First-principles data

According to r2SCAN, F at the (10-11)[1-210] symmetric tilt grain boundary in hcp Ru (one solute atom per 0.66 nm²) (remark: not checked against measurements) has an E$_{seg}$^FS (substitutional site in bulk Ru → as-cleaved surface site, negative = bound) of -3.88 eV.